Computed values

crystal	theory	VBM of the film relative to the substrate [eV]	CBM of the film relative to the substrate [eV]
Ga4GeO8(001) [C2/m]/CuFeO2(01-12) [R-3m] interface	r2SCAN+rVV10 with HSE06 band edges	-2.38	0.15